Formula; Symmetry; Case; Theory; Electronic band gap from the PBE functional revised for solids (PBEsol) [eV]
Ta4N5; I4/m; compare: mixture; GGA-PBEsol; 0.00
CoTaTe2; P21/c; compare: structure; GGA-PBEsol; 0.00
Sr2Al2O5; No. 46; compare: mixture; GGA-PBEsol; 3.00
Li5AgO3; No. 12; compare: mixture; GGA-PBEsol; 2.40
BaAu2; P6/mmm; compare: mixture; GGA-PBEsol; 0.00
Zr3Sn2C2; No. 164; compare: mixture; GGA-PBEsol; 0.00